Simulation summary

DFT (PBEsol) run on Sn3GeSi2N8 [R3m], neutral N vacancy (next to 1 Ge), 28-atom cell finished: computed E_gap (HOMO-LUMO) = 0.000 eV
r2SCAN meta-GGA run on In₄NP₃ [Amm2], Si-on-In substitution (next to 4 P), 1 in 16 finished: computed E_gap (HOMO-LUMO) = 0.000 eV
HSE06 hybrid DFT run on MgPbSn4Se6 [P2/m] finished: computed E_gap (HOMO-LUMO) = 0.023 eV
DFT-LDA run on InGa₆As₇ [R3m] finished: computed E_gap (HOMO-LUMO) = 0.000 eV
r2SCAN meta-GGA run on alpha-PbO2-type tin dioxide [Pbcn], Au-on-Sn substitution, 12.5% Au finished: computed E_gap (HOMO-LUMO) = 0.495 eV
vdW-DF2 run on triclinic niobium trisulfide, W-on-Nb substitution (site 2 of 2), 1 in 8 finished: computed E_gap (HOMO-LUMO) = 0.000 eV
HSE06 hybrid DFT run on MgCd₃SeTe₃ [Pmm2], neutral Cd monovacancy (site 2 of 3), 32-atom cell finished: computed E_gap (HOMO-LUMO) = 0.000 eV
r2SCAN+rVV10 run on CuAu-ordered copper indium sulfide, Pd-on-In substitution, 1 in 8 (remark: doubtful: the moment doesn't fit the electron count, so bands are partly filled on this k-mesh) finished: computed E_gap (HOMO-LUMO) = 0.000 eV
HSE06 hybrid DFT run on stannite-type Cu₂ZnGeTe₄ finished: computed E_gap (HOMO-LUMO) = 0.560 eV
r2SCAN+rVV10 run on Sn₂GeS₃Se₃ [P3m1], Sb-on-Se substitution (site 2 of 3), 1 in 12 finished: computed E_gap (HOMO-LUMO) = 0.000 eV
r2SCAN meta-GGA run on In4Al3As4Sb3 [Imm2], neutral Al vacancy (site 1 of 3), 28-atom cell finished: computed E_gap (HOMO-LUMO) = 0.000 eV
SCAN run on Fr₂GeP₂ [Ibam], Nb-on-Ge substitution, 25% Nb finished: computed E_gap (HOMO-LUMO) = 0.498 eV
r2SCAN+D3(BJ) run on TiClI₂ [Cmcm], neutral Cl monovacancy, 32-atom cell finished: computed E_gap (HOMO-LUMO) = 0.000 eV
HSE06 hybrid DFT run on Ge₅Si₁₁ [Cm], neutral Ge monovacancy (site 4 of 5), 32-atom cell finished: computed E_gap (HOMO-LUMO) = 0.000 eV
HSE03 run on CrF5 [C2/c], neutral Cu interstitial, 36-atom cell finished: computed E_gap (HOMO-LUMO) = 0.216 eV, M_tot per cell = 11 Bohr magnetons, highest spin magnetic moment among all atomic sites = 1.667 Bohr magnetons
r2SCAN0 run on stannite copper zinc germanium selenide [I4̄2m] finished: computed E_gap (HOMO-LUMO) = 1.856 eV
r2SCAN meta-GGA run on Si7Ge3Sn4 [P1], Sb substituting for Sn (next to 1 Si and 3 Sn), 1 in 8 finished: computed E_gap (HOMO-LUMO) = 0.000 eV
rev-vdW-DF2 run on TiMo₃Se₄Te₄ [P3m1], Bi-on-Se substitution (site 2 of 4), 1 in 12 finished: computed E_gap (HOMO-LUMO) = 0.000 eV
DFT-LDA run on wurtzite-derived Mg₂PN₃, Sb-on-Mg substitution, 1 in 16 finished: computed E_gap (HOMO-LUMO) = 0.135 eV
DSH run on rock-salt lead selenide [Fm3̄m], Pd-on-Pb substitution, 1 in 16 finished: computed E_gap (HOMO-LUMO) = 0.087 eV, M_tot per cell = 2 Bohr magnetons, highest spin magnetic moment among all atomic sites = 1.155 Bohr magnetons
PBE0-1/3 run on 3R graphite (carbon) finished: computed E_gap (HOMO-LUMO) = 0.095 eV
r2SCAN meta-GGA run on In₃GaAlSb₅ [Imm2], neutral Ga antisite on the Sb site (site 3 of 5), 30-atom cell finished: computed E_gap (HOMO-LUMO) = 0.000 eV
HSE06 hybrid DFT run on Y₈S₇ [I4/mmm], neutral Y monovacancy (site 3 of 3), 30-atom cell finished: computed E_gap (HOMO-LUMO) = 0.000 eV
DFT (PBEsol) run on Hf₃Zr₂Se₁₀, vanadium-on-Zr substitution in a sheet, 1 in 4 (remark: doubtful: the moment doesn't fit the electron count, so bands are partly filled on this k-mesh) finished: computed E_gap (HOMO-LUMO) = 0.000 eV, computed largest spacing between adjacent energy levels near the Fermi level = 0.320 eV